Calculated properties

reaction 2 AlH3(N(CH3)3)(g) + MoO2Cl2(g) → Mo(s) + 2 AlCl(g) + N(CH3)3(g) + HCN(g) + 2 CO(g) + 7 H2(g)
functional: ωB97M-V with measured sublimation enthalpies
remark: this method missed its lab check
reaction enthalpy at 298 K: 4.41 eV

reaction Ru(CH2CHCH2)2(cod)(g) + 14 O2(g) → Ru(s) + 14 CO2(g) + 11 H2(g), cod: 1,5-cyclooctadiene
functional: ωB97M-V with measured sublimation enthalpies
remark: this method missed its lab check
reaction enthalpy at 298 K: -58.10 eV